DFT results

gas-phase protolysis Ir(acac)(CO)2 + HN(CH3)2 → Ir(N(CH3)2)(CO)2 + Hacac, Hacac: acetylacetone (enol), acac: acetylacetonate by ωB97M-V//ωB97X-D3(BJ) (remark: this method missed its lab check on transition metals' reaction enthalpies) => reaction enthalpy at 298 K 128.5 kJ/mol, Gibbs energy of reaction at 100 °C and 1 bar 120.3 kJ/mol, Gibbs energy of reaction at 200 °C and 1 bar 118.1 kJ/mol, Gibbs energy of reaction at 300 °C and 1 bar 115.8 kJ/mol, Gibbs energy of reaction at 400 °C and 1 bar 113.4 kJ/mol
gas-phase dissociation AlMe(SiH3) → AlMe + SiH3 by PBE0-D3(BJ)//ωB97X-D3(BJ) (remark: not checked against measurements) => bond dissociation energy at 0 K 1.59 eV